Relaxed structures from a DFT study of these cases:
- an O vacancy with added 2 F near the interface of monoclinic HfO2(001) on amorphous SiO2
- an O vacancy near the interface of monoclinic HfO2(001) on amorphous SiO2

They can include metastable forms and reference structures, such as a clean host or a free molecule. Learned potentials proposed many of the starting structures, and made any amorphous part.

A periodic cell (F2Hf50O177Si39), relaxed in r2SCAN:
268
Lattice="11.4649 0 0 0.1224 11.5557 0 0 0 26.6217" pbc="T T T"
O 0.52 4.071 0.021
O 10.468 1.833 0.069
O 2.874 8.639 0.075
O 7.929 8.851 0.11
O 3.431 11.308 0.073
O 1.178 6.715 0.198
O 6.112 4.158 0.275
O 2.755 2.284 0.485
O 9.641 5.274 0.536
O 0.575 9.294 0.501
O 7.433 0.259 0.588
O 5.463 7.018 0.712
Hf 5.661 11.404 0.669
Hf 3.555 6.78 0.911
Hf 9.981 9.011 0.965
Hf 0.756 2.223 1.191
Hf 7.725 4.495 1.21
Hf 9.102 0.787 1.377
Hf 4.698 3.188 1.361
Hf 2.391 10.091 1.539
Hf 0.12 5.572 1.565
O 1.167 0.303 1.75
O 3.592 4.906 1.727
Hf 6.812 7.989 1.667
O 8.284 2.69 1.778
O 5.845 9.732 1.875
O 10.62 7.352 1.986
O 5.452 1.443 2.339
O 7.729 6.164 2.439
O 10.111 10.686 2.379
O 0.895 3.763 2.511
O 3.272 8.346 2.548
O 10.786 1.737 2.704
O 8.601 8.666 2.716
O 6.276 4.021 2.799
O 1.645 6.267 2.821
O 3.842 10.964 2.758
O 3.527 2.855 3.201
O 10.306 5.113 3.203
O 8.114 0.551 3.257
O 1.234 9.737 3.27
O 5.862 7.578 3.469
Hf 0.308 11.554 3.631
Hf 7.125 2.295 3.664
Hf 2.609 4.625 3.673
Hf 9.484 6.968 3.697
Hf 4.821 9.352 3.733
Hf 3.965 1.058 4
Hf 10.833 3.349 4.112
Hf 1.754 7.929 4.121
Hf 8.647 10.3 4.086
Hf 6.306 5.691 4.157
O 1.922 0.793 4.367
O 8.832 3.02 4.483
O 4.311 5.381 4.465
O 6.635 10.027 4.456
O 11.209 7.559 4.556
O 5.85 1.322 5.02
O 10.523 10.555 5.028
O 1.29 3.637 5.059
O 8.206 5.934 5.091
O 3.633 8.26 5.139
O 11.13 1.468 5.309
O 4.356 10.739 5.331
O 6.583 3.791 5.372
O 2.063 6.081 5.392
O 8.933 8.393 5.367
O 3.579 2.058 5.87
O 10.47 4.399 5.877
O 1.348 8.944 5.941
O 8.255 11.324 5.914
O 5.944 6.609 6.028
Hf 1.587 1.725 6.234
Hf 8.465 4.069 6.323
Hf 6.255 10.979 6.293
Hf 3.92 6.365 6.363
Hf 10.826 8.596 6.355
Hf 9.873 0.423 6.687
Hf 5.294 2.765 6.709
Hf 0.75 5.047 6.713
Hf 3.094 9.671 6.722
Hf 7.697 7.355 6.792
O 2.097 11.446 7.001
O 8.977 2.268 7.147
O 6.718 9.155 7.107
O 4.35 4.554 7.154
O 11.28 6.809 7.196
O 10.853 10.288 7.624
O 6.198 1.074 7.666
O 1.646 3.337 7.668
O 8.519 5.64 7.742
O 3.986 7.964 7.744
O 0.082 1.292 7.906
O 4.763 10.551 7.921
O 6.967 3.619 7.974
O 2.41 5.917 8.031
O 9.352 8.168 8.032
O 11.063 4.607 8.444
O 8.825 0.124 8.531
O 4.223 2.453 8.52
O 2.063 9.361 8.525
O 6.592 7.052 8.643
Hf 7.898 1.915 8.915
Hf 5.643 8.842 8.932
Hf 1.072 11.108 8.876
Hf 3.239 4.219 8.971
Hf 10.311 6.407 9.101
Hf 0.121 2.831 9.244
Hf 4.682 0.64 9.299
Hf 9.377 9.832 9.331
Hf 6.966 5.217 9.37
Hf 2.495 7.584 9.423
O 2.679 0.338 9.626
O 0.516 7.311 9.763
O 7.383 9.501 9.753
O 9.645 2.573 9.895
O 4.986 4.894 9.877
O 11.25 10.091 10.173
O 6.593 0.892 10.27
O 1.799 3.274 10.316
O 8.737 5.57 10.367
O 4.409 7.76 10.388
O 0.422 0.976 10.502
O 7.308 3.387 10.52
O 5.132 10.26 10.503
O 2.715 5.62 10.659
O 9.655 7.958 10.689
O 11.091 5.055 10.93
O 4.308 1.707 11.059
O 2.112 8.802 11.133
O 8.958 10.943 11.122
Hf 2.267 1.228 11.533
Hf 9.297 3.896 11.507
O 6.581 6.206 11.536
Hf 7.053 10.464 11.609
Hf 4.619 5.903 11.665
Hf 0.108 8.265 11.673
Hf 6.154 2.252 11.808
Hf 3.864 9.437 11.897
Hf 10.75 11.513 11.874
Hf 1.301 4.697 11.97
F 11.097 2.998 12.145
Hf 8.418 7.098 12.105
O 3.049 11.139 12.253
O 7.521 8.774 12.461
O 5.014 3.878 12.59
O 1.358 6.864 12.632
O 11.08 9.824 12.717
O 2.458 2.928 12.784
O 7.06 0.678 12.921
O 7.956 2.915 12.87
O 3.952 7.642 12.998
O 0.79 0.613 13.129
O 9.067 5.17 13.06
O 10.37 7.219 13.106
O 5.437 10.457 13.08
O 9.642 0.98 13.264
O 3.121 5.337 13.293
Si 3.893 3.095 13.533
O 4.7 1.587 13.596
Si 2.647 6.856 13.616
Si 8.255 1.548 13.709
F 0.053 4.999 13.666
Si 5.019 0.038 14.207
Si 10.015 5.957 14.159
O 1.636 9.786 14.295
Si 0.897 11.276 14.469
O 8.612 6.86 14.693
O 3.934 10.963 15.043
O 3.7 3.426 15.068
O 2.294 7.374 15.11
O 10.897 11.005 15.133
O 8.041 1.783 15.305
O 6.086 0.228 15.4
Si 1.637 8.784 15.583
O 1.598 0.426 15.701
O 10.397 5.361 15.659
O 9.01 9.226 15.855
Si 8.47 7.706 16.061
O 0.096 8.626 16.051
Si 10.469 9.845 16.157
Si 6.77 1.401 16.258
Si 2.955 11.111 16.3
O 5.825 2.712 16.464
Si 4.436 3.553 16.485
O 6.935 7.724 16.52
O 4.638 5.141 16.691
O 2.482 9.598 16.717
Si 10.415 5.829 17.215
O 9.302 7.007 17.282
O 3.5 0.332 17.54
O 3.395 2.989 17.579
O 0.422 6.401 17.556
O 10.486 10.477 17.628
O 7.133 0.809 17.72
O 4.668 7.677 17.652
Si 6.166 8.296 17.816
O 6.369 9.886 17.815
Si 4.319 6.112 17.944
Si 3.08 1.643 18.406
O 10.14 4.706 18.386
O 2.808 5.976 18.428
Si 7.035 11.074 18.697
O 1.518 1.532 18.778
Si 1.336 6.387 18.883
O 5.295 5.567 19.111
Si 10.106 10.658 19.174
O 6.725 7.757 19.253
O 8.489 10.701 19.327
O 1.359 7.833 19.574
O 10.69 0.452 19.702
O 4.02 1.696 19.704
Si 10.834 4.431 19.858
O 0.727 5.31 19.92
O 5.953 11.307 19.875
Si 0.444 1.466 19.993
O 10.752 9.432 20.018
O 11.213 2.9 20.118
Si 6.279 6.423 20.052
O 7.551 5.517 20.392
Si 0.76 8.973 20.519
O 1.84 10.194 20.498
Si 4.872 0.754 20.697
O 9.9 4.842 21.114
O 1.264 1.04 21.346
O 5.46 6.762 21.421
O 5.931 1.684 21.481
O 3.87 11.543 21.614
Si 8.408 5.018 21.664
Si 2.262 11.252 21.669
O 5.237 4.151 21.938
O 0.621 8.468 22.055
O 7.773 3.601 22.201
Si 6.275 2.978 22.363
Si 5.032 5.653 22.519
O 8.337 6.184 22.808
O 3.538 5.793 23.053
O 1.779 10.581 23.086
Si 0.78 9.313 23.423
O 5.986 5.786 23.824
O 6.035 2.455 23.886
O 10.801 9.801 23.94
Si 7.356 6.575 24.053
O 10.106 0.682 24.301
O 1.664 4.728 24.328
O 7.058 8.135 24.292
O 11.242 2.964 24.379
Si 3.192 5.173 24.52
O 8.283 10.363 24.469
O 3.506 1.405 24.563
O 1.331 8.353 24.594
O 10.639 5.461 24.744
Si 9.806 10.741 24.78
Si 4.775 2.415 24.876
O 4.09 3.868 24.895
Si 0.302 4.35 25.036
Si 11.074 1.595 25.174
Si 7.257 9.406 25.294
O 8.076 6.001 25.4
O 1.103 1.041 25.646
O 3.454 6.221 25.666
O 5.929 10.205 25.699
Si 9.651 6.189 25.79
Si 2.736 1.072 25.955
O 10.111 7.7 25.994
Si 1.374 8.198 26.192
O 5.186 1.823 26.349
O 9.966 10.753 26.399

A periodic cell (F2Hf50O177Si39), relaxed in r2SCAN:
268
Lattice="11.4649 0 0 0.1224 11.5557 0 0 0 26.6217" pbc="T T T"
O 0.52 4.071 0.021
O 10.468 1.834 0.069
O 2.874 8.64 0.075
O 7.929 8.851 0.109
O 3.431 11.308 0.073
O 1.178 6.715 0.198
O 6.112 4.158 0.275
O 2.755 2.284 0.485
O 9.641 5.275 0.536
O 0.575 9.294 0.501
O 7.433 0.259 0.588
O 5.463 7.018 0.712
Hf 5.661 11.405 0.669
Hf 3.555 6.781 0.912
Hf 9.981 9.011 0.965
Hf 0.756 2.224 1.191
Hf 7.725 4.495 1.21
Hf 9.102 0.787 1.377
Hf 4.698 3.188 1.361
Hf 2.391 10.092 1.539
Hf 0.12 5.572 1.565
O 1.167 0.303 1.749
O 3.592 4.907 1.727
Hf 6.812 7.989 1.667
O 8.284 2.69 1.778
O 5.845 9.732 1.875
O 10.62 7.352 1.986
O 5.452 1.443 2.339
O 7.729 6.165 2.438
O 10.111 10.686 2.379
O 0.895 3.763 2.511
O 3.272 8.346 2.548
O 10.787 1.738 2.704
O 8.601 8.666 2.715
O 6.276 4.022 2.799
O 1.646 6.267 2.821
O 3.843 10.964 2.758
O 3.527 2.855 3.201
O 10.306 5.113 3.203
O 8.114 0.552 3.257
O 1.235 9.738 3.27
O 5.862 7.578 3.469
Hf 0.308 11.554 3.631
Hf 7.125 2.295 3.664
Hf 2.609 4.625 3.673
Hf 9.484 6.968 3.697
Hf 4.821 9.352 3.732
Hf 3.965 1.058 4
Hf 10.834 3.349 4.112
Hf 1.754 7.929 4.121
Hf 8.647 10.301 4.086
Hf 6.306 5.691 4.157
O 1.922 0.794 4.367
O 8.832 3.021 4.483
O 4.311 5.381 4.465
O 6.635 10.027 4.456
O 11.209 7.559 4.556
O 5.851 1.323 5.02
O 10.524 10.556 5.028
O 1.29 3.637 5.059
O 8.206 5.935 5.091
O 3.634 8.261 5.139
O 11.13 1.468 5.309
O 4.356 10.739 5.33
O 6.583 3.792 5.372
O 2.063 6.082 5.391
O 8.933 8.393 5.367
O 3.579 2.058 5.87
O 10.47 4.399 5.877
O 1.348 8.944 5.941
O 8.255 11.324 5.913
O 5.944 6.61 6.028
Hf 1.587 1.726 6.234
Hf 8.465 4.069 6.323
Hf 6.255 10.979 6.292
Hf 3.92 6.365 6.363
Hf 10.826 8.597 6.354
Hf 9.873 0.423 6.686
Hf 5.294 2.765 6.709
Hf 0.75 5.048 6.713
Hf 3.094 9.671 6.722
Hf 7.697 7.355 6.791
O 2.097 11.446 7.001
O 8.977 2.268 7.147
O 6.718 9.156 7.107
O 4.35 4.554 7.154
O 11.28 6.809 7.196
O 10.854 10.289 7.623
O 6.198 1.074 7.666
O 1.647 3.337 7.668
O 8.519 5.64 7.742
O 3.987 7.965 7.744
O 0.082 1.293 7.906
O 4.763 10.552 7.921
O 6.967 3.619 7.974
O 2.41 5.918 8.031
O 9.352 8.169 8.032
O 11.063 4.607 8.444
O 8.825 0.125 8.531
O 4.224 2.453 8.52
O 2.063 9.362 8.524
O 6.592 7.052 8.643
Hf 7.899 1.916 8.915
Hf 5.643 8.842 8.932
Hf 1.072 11.109 8.876
Hf 3.239 4.219 8.971
Hf 10.311 6.408 9.101
Hf 0.121 2.832 9.244
Hf 4.683 0.64 9.299
Hf 9.377 9.832 9.331
Hf 6.967 5.218 9.37
Hf 2.495 7.584 9.423
O 2.679 0.338 9.626
O 0.516 7.311 9.763
O 7.383 9.501 9.752
O 9.646 2.573 9.895
O 4.986 4.894 9.877
O 11.25 10.091 10.173
O 6.593 0.892 10.27
O 1.8 3.274 10.316
O 8.737 5.57 10.367
O 4.409 7.76 10.388
O 0.423 0.976 10.502
O 7.308 3.388 10.52
O 5.132 10.261 10.503
O 2.715 5.62 10.659
O 9.655 7.958 10.688
O 11.091 5.054 10.93
O 4.308 1.707 11.059
O 2.112 8.803 11.133
O 8.958 10.944 11.122
Hf 2.267 1.228 11.533
Hf 9.297 3.896 11.507
O 6.581 6.207 11.536
Hf 7.053 10.464 11.609
Hf 4.62 5.903 11.665
Hf 0.108 8.265 11.672
Hf 6.154 2.252 11.808
Hf 3.865 9.437 11.897
Hf 10.75 11.514 11.874
Hf 1.301 4.697 11.97
F 11.096 2.998 12.146
Hf 8.418 7.098 12.104
O 3.049 11.139 12.253
O 7.522 8.774 12.461
O 5.014 3.878 12.591
O 1.358 6.864 12.631
O 11.08 9.824 12.717
O 2.458 2.928 12.784
O 7.06 0.678 12.921
O 7.956 2.915 12.871
O 3.952 7.642 12.998
O 0.79 0.613 13.129
O 9.066 5.17 13.06
O 10.37 7.219 13.105
O 5.437 10.457 13.08
O 9.642 0.98 13.265
O 3.122 5.337 13.293
Si 3.893 3.095 13.534
O 4.7 1.587 13.596
Si 2.647 6.856 13.616
Si 8.255 1.548 13.709
F 0.053 5 13.666
Si 5.019 0.038 14.207
Si 10.015 5.957 14.159
O 1.635 9.786 14.295
Si 0.896 11.275 14.469
O 8.613 6.861 14.694
O 3.933 10.964 15.043
O 3.7 3.426 15.068
O 2.293 7.373 15.111
O 10.896 11.005 15.132
O 8.04 1.782 15.306
O 6.086 0.226 15.4
Si 1.637 8.784 15.583
O 1.596 0.425 15.702
O 10.398 5.361 15.659
O 9.01 9.226 15.859
Si 8.47 7.706 16.062
O 0.096 8.626 16.052
Si 10.47 9.845 16.159
Si 6.769 1.399 16.258
Si 2.955 11.111 16.3
O 5.824 2.71 16.464
Si 4.435 3.552 16.486
O 6.935 7.723 16.521
O 4.638 5.14 16.692
O 2.482 9.597 16.717
Si 10.415 5.828 17.216
O 9.301 7.006 17.283
O 3.5 0.332 17.54
O 3.394 2.988 17.579
O 0.422 6.402 17.557
O 10.489 10.479 17.629
O 7.133 0.807 17.72
O 4.668 7.675 17.653
Si 6.165 8.295 17.817
O 6.368 9.886 17.815
Si 4.319 6.111 17.945
Si 3.079 1.642 18.407
O 10.141 4.705 18.387
O 2.808 5.974 18.428
Si 7.035 11.073 18.697
O 1.518 1.53 18.779
Si 1.336 6.386 18.884
O 5.294 5.566 19.112
Si 10.107 10.657 19.175
O 6.725 7.756 19.254
O 8.489 10.699 19.326
O 1.362 7.832 19.576
O 10.69 0.45 19.706
O 4.021 1.695 19.704
Si 10.835 4.43 19.859
O 0.727 5.309 19.921
O 5.954 11.306 19.876
Si 0.444 1.465 19.995
O 10.752 9.43 20.017
O 11.214 2.899 20.118
Si 6.279 6.423 20.053
O 7.552 5.517 20.393
Si 0.761 8.972 20.519
O 1.84 10.194 20.499
Si 4.873 0.754 20.697
O 9.9 4.841 21.114
O 1.265 1.04 21.347
O 5.461 6.762 21.422
O 5.931 1.684 21.482
O 3.871 11.542 21.615
Si 8.409 5.018 21.665
Si 2.263 11.252 21.669
O 5.237 4.151 21.938
O 0.622 8.468 22.055
O 7.773 3.601 22.202
Si 6.275 2.978 22.364
Si 5.032 5.653 22.52
O 8.337 6.184 22.808
O 3.538 5.793 23.053
O 1.78 10.58 23.087
Si 0.78 9.312 23.423
O 5.986 5.785 23.825
O 6.035 2.455 23.887
O 10.801 9.801 23.941
Si 7.356 6.575 24.053
O 10.106 0.683 24.301
O 1.665 4.727 24.328
O 7.058 8.135 24.292
O 11.242 2.965 24.379
Si 3.193 5.173 24.521
O 8.283 10.363 24.468
O 3.506 1.405 24.563
O 1.331 8.353 24.595
O 10.64 5.462 24.744
Si 9.806 10.741 24.78
Si 4.775 2.415 24.876
O 4.09 3.868 24.895
Si 0.303 4.35 25.036
Si 11.073 1.595 25.174
Si 7.257 9.406 25.294
O 8.076 6.001 25.401
O 1.103 1.041 25.646
O 3.454 6.221 25.667
O 5.929 10.205 25.699
Si 9.651 6.189 25.79
Si 2.736 1.072 25.955
O 10.111 7.7 25.994
Si 1.374 8.198 26.192
O 5.186 1.823 26.349
O 9.966 10.753 26.399

A periodic cell (F2Hf50O177Si39, charge +2), relaxed in r2SCAN:
268
Lattice="11.4649 0 0 0.1224 11.5557 0 0 0 26.6217" pbc="T T T"
O 10.49 1.826 0.105
O 0.544 4.062 0.053
O 2.89 8.622 0.108
O 7.942 8.834 0.127
O 3.443 11.293 0.105
O 1.18 6.715 0.207
O 6.127 4.136 0.293
O 2.784 2.264 0.529
O 0.598 9.289 0.531
O 7.454 0.228 0.645
O 9.661 5.271 0.562
Hf 5.679 11.384 0.675
O 5.471 6.965 0.79
Hf 3.553 6.757 0.944
Hf 10.001 9 0.973
Hf 0.782 2.214 1.213
Hf 7.743 4.48 1.216
Hf 9.132 0.77 1.397
Hf 4.715 3.17 1.376
Hf 0.143 5.569 1.578
Hf 2.411 10.079 1.56
Hf 6.832 7.978 1.678
O 1.184 0.287 1.79
O 8.297 2.675 1.798
O 3.586 4.87 1.75
O 5.841 9.703 1.892
O 10.635 7.337 2.01
O 5.477 1.437 2.376
O 10.143 10.675 2.422
O 0.921 3.755 2.546
O 7.765 6.145 2.47
O 3.296 8.338 2.588
O 10.815 1.736 2.742
O 8.62 8.659 2.731
O 6.297 4.019 2.812
O 1.679 6.274 2.832
O 3.861 10.955 2.796
O 8.159 0.547 3.303
O 3.561 2.841 3.264
O 10.368 5.115 3.28
O 1.279 9.729 3.337
O 5.917 7.574 3.521
Hf 7.139 2.276 3.658
Hf 2.62 4.602 3.681
Hf 9.505 6.957 3.705
Hf 4.84 9.328 3.744
Hf 0.334 11.537 3.654
Hf 3.98 1.034 4.028
Hf 10.86 3.324 4.142
Hf 1.778 7.909 4.145
Hf 8.678 10.283 4.095
Hf 6.338 5.671 4.152
O 1.942 0.784 4.413
O 8.85 3.041 4.49
O 4.329 5.403 4.452
O 6.658 10.034 4.456
O 11.232 7.597 4.56
O 5.873 1.29 5.047
O 1.314 3.596 5.109
O 8.236 5.9 5.13
O 10.563 10.509 5.08
O 3.657 8.227 5.181
O 11.143 1.432 5.338
O 6.59 3.759 5.374
O 2.057 6.032 5.406
O 8.937 8.362 5.383
O 4.367 10.691 5.375
O 3.603 1.981 5.957
O 10.506 4.28 6.015
O 8.291 11.258 5.952
O 5.972 6.552 6.071
O 1.395 8.846 6.076
Hf 1.593 1.702 6.272
Hf 8.479 4.032 6.322
Hf 3.945 6.345 6.325
Hf 6.291 10.945 6.285
Hf 10.846 8.585 6.354
Hf 9.914 0.391 6.701
Hf 5.335 2.726 6.692
Hf 0.777 5.012 6.754
Hf 7.714 7.325 6.78
Hf 3.14 9.646 6.77
O 2.077 11.375 7.03
O 8.938 2.195 7.112
O 4.336 4.5 7.107
O 11.201 6.735 7.148
O 6.697 9.091 7.103
O 6.215 1.032 7.669
O 1.67 3.315 7.725
O 10.904 10.251 7.692
O 8.586 5.632 7.79
O 4.01 7.909 7.784
O 0.087 1.276 7.954
O 7.014 3.624 7.981
O 2.427 5.91 8
O 9.349 8.186 8.043
O 4.798 10.515 7.953
O 8.84 0.076 8.538
O 4.36 2.459 8.593
O 11.252 4.708 8.74
O 6.677 7.027 8.721
O 2.243 9.397 8.77
Hf 7.889 1.859 8.879
Hf 3.326 4.171 8.909
Hf 5.687 8.796 8.935
Hf 1.095 11.089 8.892
Hf 10.255 6.479 9.046
Hf 4.703 0.593 9.28
Hf 2.487 7.457 9.347
Hf 9.397 9.837 9.33
Hf 0.135 2.816 9.366
Hf 7.125 5.18 9.407
O 2.688 0.423 9.578
O 0.48 7.512 9.602
O 7.409 9.562 9.716
O 9.607 2.46 9.839
O 5.071 4.931 9.845
O 6.589 0.843 10.281
O 2.034 3.152 10.311
O 11.273 10.071 10.27
O 8.966 5.321 10.4
O 0.45 0.929 10.547
O 7.293 3.289 10.53
O 4.393 7.767 10.459
O 5.175 10.239 10.521
O 2.758 5.597 10.578
O 9.572 7.864 10.768
O 4.309 1.54 11.145
O 8.991 10.953 11.147
O 11.267 3.523 11.414
F 0.238 6.021 11.447
Hf 2.302 1.155 11.525
O 2.123 8.403 11.5
Hf 9.21 3.601 11.59
Hf 4.696 5.903 11.593
O 6.686 6.099 11.563
Hf 11.366 8.269 11.645
Hf 7.096 10.513 11.573
Hf 6.11 2.222 11.799
Hf 1.525 4.486 11.85
Hf 10.76 11.533 11.897
Hf 4.068 9.439 11.976
O 2.856 10.896 12.065
Hf 8.31 7.055 12.407
O 7.403 8.764 12.38
O 4.903 3.881 12.506
O 1.684 7.761 12.746
O 9.615 1.611 12.843
O 10.947 9.814 12.751
O 7.165 0.695 12.896
O 2.483 2.857 12.875
O 7.617 3.093 13.039
O 9.436 4.95 13.072
O 2.99 5.54 13.148
O 4.254 7.681 13.15
O 5.416 10.551 13.106
O 0.744 0.652 13.177
O 10.477 7.198 13.325
Si 3.938 3.066 13.572
O 4.745 1.602 13.666
Si 8.223 1.715 13.677
F 0.487 5.013 13.719
Si 2.887 7.038 13.719
Si 10.469 5.727 14.017
Si 5.03 0.07 14.308
O 8.107 6.889 14.398
O 1.596 9.903 14.366
Si 0.837 11.357 14.552
O 3.83 3.627 15.035
O 3.886 11.064 15.086
O 10.779 11.086 15.087
O 2.311 7.454 15.157
O 8.164 1.712 15.293
O 6.148 0.232 15.43
O 8.957 9.138 15.507
O 10.445 5.356 15.575
Si 1.592 8.869 15.623
O 1.526 0.498 15.788
Si 8.249 7.689 15.793
O 11.509 8.692 16.009
Si 10.32 9.822 16.024
Si 6.862 1.415 16.272
O 5.934 2.753 16.381
O 6.794 7.854 16.438
Si 2.905 11.182 16.368
Si 4.567 3.64 16.479
O 4.775 5.213 16.755
O 2.44 9.662 16.765
O 9.103 6.945 16.977
Si 10.3 5.875 17.127
O 3.503 3.028 17.513
O 10.145 10.364 17.512
O 3.484 0.39 17.584
O 0.232 6.558 17.553
O 7.176 0.84 17.74
O 4.607 7.748 17.684
Si 6.123 8.344 17.817
O 6.379 9.928 17.861
Si 4.249 6.183 17.956
O 2.676 6.013 18.174
O 10.031 4.737 18.273
Si 3.103 1.749 18.408
O 1.53 1.715 18.724
Si 7.028 11.12 18.749
Si 1.249 6.396 18.802
Si 10.051 10.627 19.096
O 5.068 5.665 19.243
O 6.702 7.725 19.212
O 10.759 0.405 19.439
O 8.461 10.76 19.427
O 1.352 7.772 19.615
O 4.016 1.806 19.719
Si 10.743 4.417 19.74
O 0.685 5.222 19.755
Si 0.399 1.492 19.873
O 10.752 9.412 19.911
O 5.901 11.383 19.867
O 11.043 2.865 19.999
Si 6.202 6.45 20.082
O 7.45 5.486 20.365
Si 0.735 8.959 20.498
O 1.817 10.176 20.466
Si 4.826 0.819 20.709
O 9.845 4.885 21
O 1.175 1.037 21.24
O 5.888 1.705 21.526
O 5.492 6.822 21.5
O 3.672 0.045 21.576
Si 8.369 5.02 21.611
Si 2.194 11.274 21.614
O 5.252 4.187 21.976
O 0.561 8.498 22.046
O 7.781 3.594 22.178
Si 6.278 2.999 22.387
Si 5.05 5.686 22.568
O 8.324 6.173 22.772
O 1.716 10.624 23.046
O 3.553 5.806 23.099
Si 0.757 9.333 23.418
O 6.065 2.477 23.918
O 5.999 5.794 23.879
Si 7.385 6.568 24.048
O 10.783 9.787 23.977
O 10.125 0.681 24.335
O 7.107 8.133 24.295
O 11.256 2.961 24.411
O 1.695 4.704 24.36
O 8.28 10.39 24.511
O 3.532 1.397 24.593
Si 3.217 5.162 24.555
O 1.351 8.397 24.6
O 10.68 5.464 24.772
Si 9.808 10.747 24.811
Si 4.804 2.41 24.902
O 4.111 3.859 24.947
Si 0.33 4.342 25.062
Si 11.093 1.593 25.203
Si 7.274 9.395 25.305
O 8.114 5.991 25.393
O 1.124 1.049 25.692
O 3.468 6.208 25.708
O 5.939 10.179 25.725
Si 9.678 6.183 25.805
Si 2.761 1.063 25.981
O 10.133 7.696 26.021
Si 1.391 8.201 26.195
O 5.212 1.799 26.376
O 9.976 10.754 26.436
